Within PET-MAD-S 1.6 (machine-learned potential), Ti<sub>4</sub>N<sub>3</sub> (I4/mmm, no. 139) is found to have a lowest optical-branch frequency at the BZ center (negative for an imaginary mode) of 241.2 1/cm.